Computed values

When the reaction C5H7O2* + H* → Hacac at a full inhibitor layer of acetylacetone (enol) (bound by Hacac + NH2* → C5H7O2* + NH3; 3.4 per nm²) on amorphous Si3N4 with 4.3 NH2 and 4.3 NH per nm² (1.16 nm² cell) is calculated with transition-state theory on rev-vdW-DF2//r2SCAN+rVV10 (remark: r2SCAN+rVV10 missed its lab check on layers' densities and losses; a higher saddle may lie on the way; from a constrained structure, not a true saddle; its edge-sharing tetrahedra may be unusually reactive; one patch of a glass that a learned potential made; the slab has a lower form; with estimated vibrations), the Arrhenius activation energy of the forward reaction (250 °C) is 3.71 eV and the log10 of the rate constant of the forward reaction in s⁻¹ (250 °C) is -22.3.

When a C atom (bonded to 2 O and C, and to Si of the surface) of intact adsorbed CF3COOH on Si-terminated bare CoSi2(111) surface (outermost trilayer Si-Co-Si) (surface coverage 0.91 nm⁻²) is calculated with r2SCAN+rVV10 (remark: at best metastable, as a reacted form is lower), the shortest bond length C-O is 1.36 Å, the longest bond length C-O is 1.54 Å, the bond length C-C is 1.53 Å, the bond length C-Si (to the surface) is 2.03 Å and the height above the adsorbate-free surface's top heavy atom is 1.4 Å.

When a Si atom (in C4H12N2Si; bonded to 2 N, and to O and Ru of the surface) of reacted SiH2(NMe2)2 (split into C4H12N2Si (on O and Ru) and 2 × H (on Ru)) on Ru(0001), with a quarter layer of O in hcp hollows (2×2) (coverage 0.99 per nm²) is calculated with PBEsol ΔSCF on r2SCAN+rVV10 geometries (remark: its lab check passed, but had no case like this; other products may be lower), the core-level Si 2p3/2 binding energy (from the Fermi level, calibrated to one measured line) is 100.42 eV.

We ran r2SCAN on HSE06 geometries on a Cu atom occupying a Si lattice site in sinoite (disilicon dinitride oxide) (charge -1, spin 1, about C1 symmetry, nucleus: O with 1 Si at 1.59 Å and 1 Cu at 1.82 Å, 1.82 Å from the atom with the most spin) (remark: in a test radical the isotropic part was over 25% off the all-electron value) and found that its isotropic ¹⁷O hyperfine coupling a is -25.7 MHz and its axial ¹⁷O hyperfine coupling b (A∥ = a + 2b) is -6.80 MHz.

We ran CCSD(T)//PBE0-D3(BJ) on the gas-phase reaction WOBr3 → WOBr2 + Br (remark: not checked against measurements; a ground state's spin is unsure) and found that its reaction enthalpy at 298 K is 301.1 kJ/mol.

We ran DFT-HSE06 on the Hf self-interstitial in monoclinic hafnia (ground-state configuration in each charge state) (remark: the supercell may bias an open shell's anisotropy; it may have changed its form; not checked against measurements) and found that its transition level above the valence band top at +2% biaxial strain in the (001) plane (+3/+2) is 4.001 eV.

We ran binary-encounter-Bethe (BEB) theory on Hartree-Fock orbitals with an ωB97M-V threshold on gaseous WCl4 (name: tungsten tetrachloride) (remark: not checked against measurements; Hartree-Fock's electronic state may differ from DFT's) and found that its electron-impact ionization rate coefficient (Maxwellian electrons, kT = 2 eV) is 3.7e-16 m³/s, its electron-impact ionization rate coefficient (Maxwellian electrons, kT = 3 eV) is 2.9e-15 m³/s, its electron-impact ionization rate coefficient (Maxwellian electrons, kT = 5 eV) is 2e-14 m³/s and its electron-impact ionization rate coefficient (Maxwellian electrons, kT = 10 eV) is 1.1e-13 m³/s.

We ran rev-vdW-DF2 on the reaction Al(Me-amd)Cl* → AlCl* + Me-amd* on Al-terminated θ-CuAl2(001) (Me-amd: N,N'-dimethylacetamidinate) (remark: this method puts whole depositions too far uphill) and found that its reaction energy (each species adsorbed separately) is 0.42 eV.

When an ordered alloy with Ti substituting for 1 of 16 Si atoms in Si (silicon) [Fd-3m, #227] (neutral Si15Ti supercell, space group F-43m) is calculated with DFT-r2SCAN, the mean lattice constant a (of the host's cell) is 5.493 Å and the volume change per Ti atom (from the pure host) is 9.5 Å³.

When in-layer W_int in 2H-WS2 (free-standing monolayer, εxx = εyy = +2%) is calculated with DFT-HSE06 (remark: the same atoms are lower as another defect; such sites, shapes and spins missed their lab check), the net spin moment (charge +1) is 1 μB and the net spin moment (charge 0) is 0.0 μB.

When t-phase (P42/nmc) Hf0.5Zr0.5O2 with P dopants on 12.5% and compensating vacancies on 3.12% of the cation sublattice (zero pressure, one Zr14Hf13P4O64 SQS) is calculated with DFT-r2SCAN (remark: not checked against measurements; the tetragonal cell is distorted, and is tetragonal only on average), the theoretical band gap (counting any defect levels) is 4.48 eV.

When the gas-phase dissociative electron attachment e⁻ + MoMeCl5 → MoMeCl4⁻ + Cl is calculated with PBE0-D3(BJ)//ωB97X-D3(BJ) (remark: not checked against measurements), the thermochemical threshold energy at 0 K is -2.34 eV.

We ran HSE06-D3(BJ)//r2SCAN+rVV10 on the reaction O-HfBr3* + H2O → O-HfBr2(OH)* + HBr (co-reactant's ligand exchange; following O-H* + HfBr4 → O-HfBr3* + HBr; the grafted Hf is bonded to one O and one OH of the surface) on α-cristobalite SiO2(101) with 4.9 single silanols per nm² (1.63 nm² cell) (remark: not checked against measurements) and found that its adsorption energy before reaction (negative if bound) is -0.94 eV, its reaction energy (from the separated reactants to the separated products) is 0.33 eV, its reaction energy (from the separated reactants to the adsorbed products, before desorption) is 0.12 eV and its desorption energy of the gaseous product is 0.21 eV.

When a 180° ferroelectric domain wall lying in the (10-10) plane of wurtzite InN (IDB* polarity boundary, zigzag orientation) is calculated with r2SCAN+rVV10 (remark: not checked against measurements; one structure has almost no gap), the wall energy is 225.7 mJ/m² and the barrier for the whole wall to move one step is 360.6 mJ/m².

When initially bare Cu(100), after adsorbing 1.0 H per nm² (1.01 nm² cell) is calculated with RPBE//r2SCAN+rVV10 (remark: r2SCAN+rVV10 missed its lab check on level shifts), the work function is 4.34 eV and the change in work function from the unmodified surface is 0.00 eV.

We ran RPBE//rev-vdW-DF2 on the reaction Al(CH3)3* → Al(CH3)2* + CH3* on Al/Ni-terminated NiAl(110) precovered with 0.6 iPr-amd per nm² (1.64 nm² cell, iPr-amd: N,N'-diisopropylacetamidinate) and found that its activation barrier from the adsorbed reactant is 0.34 eV and its energy of the transition state relative to the gas-phase reactant is 0.41 eV.